Simulation summary

At the r2SCAN level, ZnAu12Ag3 in P4/mmm, tetragonal shows an absorption cross section per unit volume of a small sphere in water from 400 to 700 nm of 32 μm²/μm³ and an absorption cross section per unit volume of a small sphere in water from 700 to 1350 nm of 0.97 μm²/μm³.